Computed values

crystal & case & functional & remark & solid-to-vapor entropy change at 1 bar and 298 K [J/(mol K)] \\
\hline
sublimation 1/2 Os2(C5H4Me)2(CO)4(s) → OsC8H7O2(g) & molecular crystal, space group P21/c, Z = 2 in the primitive cell, hypothetical structure based on the Ru analogue & rev-vdW-DF2 & this method missed its lab check on differences between like compounds; probably too high, as the crystal has no thermal expansion or disorder & 231 \\
solid Au(C12H27P)(C6H9) (C12H27P has SMILES CC(C)(C)P(C(C)(C)C)C(C)(C)C, C6H9 has SMILES [C-]#CC(C)(C)C) & molecular crystal, s.g. Pna2₁, 4 formula units per unit cell & rev-vdW-DF2 & this method missed its lab check on differences between like compounds; probably too high, as the crystal has no thermal expansion or disorder; a very soft mode may overstate the entropy and pressure & 244 \\
Ga(iPr-guan)3 in the solid state & molecular crystal, space group P-1, Z = 2 in the primitive cell, hypothetical structure based on the In analogue & rev-vdW-DF2 & this method missed its lab check on differences between like compounds; probably too high, as the crystal has no thermal expansion or disorder & 240 \\